Crystal, Case, Method, Remark, Result
reaction Al(N(CH3)2)* + H* → Al* + HN(CH3)2* on Al-terminated D023-ZrAl3(110), -, harmonic transition-state theory on RPBE//rev-vdW-DF2, "the saddle is only one stage's, and another may be higher; DFT didn't follow the whole path", "log10 of the forward reaction rate per site in s⁻¹ at unit coverages and 200 °C -0.4; log10 of the forward reaction rate per site in s⁻¹ at unit coverages and 300 °C 2.2; log10 of the forward reaction rate per site in s⁻¹ at unit coverages and 400 °C 4.1; log10(k_rev/s⁻¹) at 300 °C, per site at unit coverages 1.6"
the reaction (CH3)2NNH2* → CH3N(CH2)NH2* + H* on Ir(111) precovered with 2.9 PF3 per nm², 1.03 nm² cell, harmonic transition-state theory on RPBE//rev-vdW-DF2, "may be too fast, as any rise to the separated fragments isn't counted", log10 of the forward rate constant in s⁻¹ at 200 °C 2.8; log10 of the forward rate constant in s⁻¹ at 300 °C 4.5; log10 of the forward rate constant in s⁻¹ at 400 °C 5.8
the reaction Ru(dmbd)(CO)3* → Ru(CH3C(CH2)C(CH2)CH2)(CO)3* + H* on Al-terminated RuAl(100) precovered with 14.9 Al per nm², "1.61 nm² cell, dmbd: 2,3-dimethylbutadiene", harmonic transition-state theory on optB88-vdW//rev-vdW-DF2, "the same calculation in rev-vdW-DF2 missed its lab check on clean surfaces' barriers; the surface itself rearranges; an adsorbed state may be short-lived; the barrier may be far too high, as the path may not begin at the reactant's lowest pose; the layer is metastable; DFT didn't follow the whole path; may be too fast, as any rise to the separated fragments isn't counted", log10 of the forward rate constant in s⁻¹ at 200 °C -2.2; log10 of the forward rate constant in s⁻¹ at 300 °C 0.4; log10 of the forward rate constant in s⁻¹ at 400 °C 2.2
reaction Rh(EtCp)(cod)* → Rh(cyclo[CH2CH2CHCHCH2CHCHCH])(EtCp)* + H* on Rh(211), "cod: 1,5-cyclooctadiene", harmonic transition-state theory on optB88-vdW//rev-vdW-DF2, "the same calculation in rev-vdW-DF2 missed its lab check on barriers; an adsorbate's ring lies on the surface, and has nearly left its metal", "log10 of the forward rate constant in s⁻¹ at 200 °C 8.5; log10 of the forward rate constant in s⁻¹ at 300 °C 9.3; log10 of the forward rate constant in s⁻¹ at 400 °C 9.9; log10(k_rev/s⁻¹) at 300 °C, per site at unit coverages -0.8"
reaction Ni(Me-amd)* → Ni(CH3NC(CH3)NCH2)* + H* on Ni/Si-terminated NiSi(010) (axes b < a < c), "Me-amd: N,N'-dimethylacetamidinate", harmonic transition-state theory on rev-vdW-DF2, this method missed its lab check on barriers, "log10 of the forward rate constant in s⁻¹ at 200 °C 1.7; log10 of the forward rate constant in s⁻¹ at 300 °C 3.6; log10 of the forward rate constant in s⁻¹ at 400 °C 4.9; log10(k_rev/s⁻¹) at 300 °C, per site at unit coverages -2.3"
reaction Al(CH3CH(CH2)CH3)2Cl* → Al(CH3CH(CH2)CH3)2* + Cl* on Al/Cu-terminated θ-CuAl2(101), -, harmonic transition-state theory on RPBE//rev-vdW-DF2, -, "log10 of the forward rate constant in s⁻¹ at 200 °C 12.7; log10 of the forward rate constant in s⁻¹ at 300 °C 12.7; log10 of the forward rate constant in s⁻¹ at 400 °C 12.7; log10(k_rev/s⁻¹) at 300 °C, per site at unit coverages 12.4; log10 of the fraction of gas-phase collisions with the surface that lead to reaction at 300 °C -4.0"
HCHO* → HCO* + H* on Mo(110) precovered with 1.8 CH2CHCHCH2/nm², surface cell area 1.12 nm², harmonic transition-state theory on optB88-vdW//rev-vdW-DF2, the same calculation in rev-vdW-DF2 missed its lab check on clean surfaces' barriers; the layer has a lower arrangement that the search missed, "log10 of the forward rate constant in s⁻¹ at 200 °C 9.7; log10 of the forward rate constant in s⁻¹ at 300 °C 10.3; log10 of the forward rate constant in s⁻¹ at 400 °C 10.8; log10(k_rev/s⁻¹) at 300 °C, per site at unit coverages 4.9"
the reaction Ru(C6H6)(chd)* → Ru(C6H6)* + chd* on Ru(10-15) precovered with 5.9 NH per nm², "1.69 nm² cell, chd: 1,3-cyclohexadiene", harmonic transition-state theory on optB88-vdW//rev-vdW-DF2, "the same calculation in rev-vdW-DF2 missed its lab check on clean surfaces' barriers; the layer rearranges into a higher form than its reference, and a lower one may exist; the barrier may be far too high, as the path may not begin at the reactant's lowest pose; the search may have missed a lower arrangement of the layer; DFT didn't follow the whole path; may be too fast, as any rise to the separated fragments isn't counted", log10 of the forward rate constant in s⁻¹ at 200 °C 1.5; log10 of the forward rate constant in s⁻¹ at 300 °C 3.4; log10 of the forward rate constant in s⁻¹ at 400 °C 4.8
reaction SiH3CH3* → CH3* + SiH3* on Si-terminated C54-TiSi2(111) precovered with 10.3 CH3 per nm², surface cell area 1.36 nm², harmonic transition-state theory on RPBE//rev-vdW-DF2, "the surface itself rearranges; the layer rearranges into a lower form than its reference; the layer has a lower arrangement that the search missed; counts from the reactant's rearranged layer; may include a further rebuilding of the surface; the barrier may be too low, as DFT didn't follow the whole path; the reactant is unbound in this method, so this means little", log10 of the forward rate constant in s⁻¹ at 200 °C -22.4; log10 of the forward rate constant in s⁻¹ at 300 °C -16.3; log10 of the forward rate constant in s⁻¹ at 400 °C -11.9
decomposition of SiCl2* to SiCl* + Cl* over silicon-terminated Mo3Si(110) with preadsorbed nitrogen (14.8 atoms/nm²), surface cell area 1.35 nm², harmonic transition-state theory on rev-vdW-DF2, this method missed its lab check on clean surfaces' barriers; the surface itself rearranges; the layer has a lower arrangement that the search missed; may include a further rebuilding of the surface, log10 of the forward rate constant in s⁻¹ at 200 °C 5.5; log10 of the forward rate constant in s⁻¹ at 300 °C 6.7; log10 of the forward rate constant in s⁻¹ at 400 °C 7.6
reaction Co(Me-amd)2* → Co(CH3NC(CH2)NCH3)(Me-amd)* + H* on Si-terminated CoSi2(111) precovered with 5.4 CH3 per nm², "1.49 nm² cell, Me-amd: N,N'-dimethylacetamidinate", harmonic transition-state theory on r2SCAN+rVV10//rev-vdW-DF2, "the same calculation in rev-vdW-DF2 missed its lab check on clean surfaces' barriers; the surface itself rearranges; an adsorbed state may be short-lived; may be too fast, as any rise to the separated fragments isn't counted; may be bound too weakly, as this method favours another spin", log10 of the forward rate constant in s⁻¹ at 200 °C -3.9; log10 of the forward rate constant in s⁻¹ at 300 °C -1.1; log10 of the forward rate constant in s⁻¹ at 400 °C 0.9
Al(CH3)3* + CuI* -> Al(CH3)3I* + Cu* on Al/Cu-terminated η2 CuAl (001) (lattice parameters b < c < a), -, harmonic transition-state theory on r2SCAN+rVV10//rev-vdW-DF2, the same calculation in rev-vdW-DF2 missed its lab check on barriers; further bonds break past the saddle, "log10 of the forward reaction rate per site in s⁻¹ at unit coverages and 200 °C -1.2; log10 of the forward reaction rate per site in s⁻¹ at unit coverages and 300 °C 1.0; log10 of the forward reaction rate per site in s⁻¹ at unit coverages and 400 °C 2.5; log10(k_rev/s⁻¹) at 300 °C, per site at unit coverages 9.7"
reaction Ni(iPr-dad)2* → Ni(CH3CH(CH3)NCHCHNC(CH3)CH3)(iPr-dad)* + H* on Al/Ni-terminated NiAl(110) precovered with 4.9 C2H5 per nm², "1.64 nm² cell, iPr-dad: 1,4-diisopropyl-1,4-diazabutadiene", harmonic transition-state theory on rev-vdW-DF2, "this method missed its lab check on clean surfaces' barriers; the barrier may be too high, as the path starts above the reactants' lowest state; may be too fast, as any rise to the separated fragments isn't counted", "log10 of the forward rate constant in s⁻¹ at 200 °C -2.1; log10 of the forward rate constant in s⁻¹ at 300 °C 0.5; log10 of the forward rate constant in s⁻¹ at 400 °C 2.4; log10 of the reactive sticking probability at 300 °C, assuming no blocking by the layer -12.6"
H loss from adsorbed SiH2Cl2 to give SiHCl2* and H* on the Co/Si termination of CoSi(100) after preadsorption of 3.4 CH2CHCH2/nm², surface cell area 1.17 nm², harmonic transition-state theory on rev-vdW-DF2, "this method missed its lab check on clean surfaces' barriers; the layer rearranges into a higher form than its reference, and a lower one may exist; an adsorbed state may be short-lived; it may split as it lands", log10 of the forward rate constant in s⁻¹ at 200 °C 11.5; log10 of the forward rate constant in s⁻¹ at 300 °C 11.8; log10 of the forward rate constant in s⁻¹ at 400 °C 12.1
bond scission of adsorbed Al(CH2CHCH2)Cl that gives AlCl* and CH2CHCH2* on the Al-terminated (10-11) surface of Ni2Al3, -, harmonic transition-state theory on optB88-vdW//rev-vdW-DF2, the same calculation in rev-vdW-DF2 missed its lab check on barriers, "log10 of the forward rate constant in s⁻¹ at 200 °C 5.9; log10 of the forward rate constant in s⁻¹ at 300 °C 7.4; log10 of the forward rate constant in s⁻¹ at 400 °C 8.4; log10(k_rev/s⁻¹) at 300 °C, per site at unit coverages 3.5"
AlH2(hfac)(a) → AlH2(a) + hfac(a) on the copper (111) surface, hfac: hexafluoroacetylacetonate, harmonic transition-state theory on r2SCAN+rVV10//rev-vdW-DF2, the same calculation in rev-vdW-DF2 missed its lab check on barriers; a bond is so stretched that an adsorbate may be little more than its pieces; DFT didn't follow the whole path, log10 of the forward rate constant in s⁻¹ at 200 °C -4.6; log10 of the forward rate constant in s⁻¹ at 300 °C -1.4; log10 of the forward rate constant in s⁻¹ at 400 °C 0.9
elementary step MoBr4(ads) + SiH3(ads) → MoBr3(ads) + SiH3Br(ads) on Si-terminated hexagonal MoSi2(10-11), -, harmonic transition-state theory on r2SCAN+rVV10//rev-vdW-DF2, "the same calculation in rev-vdW-DF2 missed its lab check on barriers; the surface itself rearranges; the path's real top is probably higher; only an estimate, as no saddle converged; further bonds break past the saddle", "log10 of the forward reaction rate per site in s⁻¹ at unit coverages and 200 °C 3.8; log10 of the forward reaction rate per site in s⁻¹ at unit coverages and 300 °C 5.4; log10 of the forward reaction rate per site in s⁻¹ at unit coverages and 400 °C 6.5; log10(k_rev/s⁻¹) at 300 °C, per site at unit coverages 11.0"
scission of surface-bound W(CH3)2(CH) into surface-bound W(CH3)(CH) and CH3 on W(110), -, harmonic transition-state theory on rev-vdW-DF2, this method missed its lab check on barriers; an earlier saddle may be higher, "log10 of the forward rate constant in s⁻¹ at 200 °C 6.9; log10 of the forward rate constant in s⁻¹ at 300 °C 8.0; log10 of the forward rate constant in s⁻¹ at 400 °C 8.7; log10(k_rev/s⁻¹) at 300 °C, per site at unit coverages 5.8"
reaction H2O* + O* → 2 OH* on Al/Rh-terminated RhAl(110) precovered with 8.9 O per nm², surface cell area 1.01 nm², harmonic transition-state theory on r2SCAN+rVV10//rev-vdW-DF2, "the same calculation in rev-vdW-DF2 missed its lab check on clean surfaces' barriers; the surface itself rearranges; the layer rearranges into a higher form than its reference, and a lower one may exist; may include a further rebuilding of the surface", "log10 of the forward reaction rate per site in s⁻¹ at unit coverages and 200 °C 9.4; log10 of the forward reaction rate per site in s⁻¹ at unit coverages and 300 °C 10.0; log10 of the forward reaction rate per site in s⁻¹ at unit coverages and 400 °C 10.4; log10(k_rev/s⁻¹) at 300 °C, per site at unit coverages 0.9"